Li<sub>3</sub>AmTe<sub>3</sub> (R-3) by HSE06 → calculated band gap E<sub>g</sub> 0.47 eV
LiBaCl3 (Pm-3m) by HSE06 → calculated band gap E<sub>g</sub> 5.56 eV